Calculated properties

Tl2AgAl3Si3O12 (P3) was studied in r2SCAN meta-GGA, where its D_calc equals 4.75 g/cm³, its E_compound − E_competing phases equals 32 meV atom⁻¹ and its E_coh equals 5.77 eV/atom.
rock-salt SnAs was studied in r2SCAN+rVV10, where its D_calc equals 6.85 g/cm³, its E_compound − E_competing phases equals -8 meV atom⁻¹, its E_coh equals 3.35 eV/atom and its total DOS at the Fermi energy equals 0.30 per eV per atom.
Within r2SCAN meta-GGA, Sn4TeSe7 (R3m) is found to have a D_calc of 5.68 g/cm³, an E_compound − E_competing phases of 22 meV atom⁻¹ and an E_coh of 3.12 eV/atom.
Lu2O4 (C2/m) was studied in r2SCAN meta-GGA, where its D_calc equals 9.47 g/cm³, its E_compound − E_competing phases equals 25 meV atom⁻¹ and its E_coh equals 6.53 eV/atom.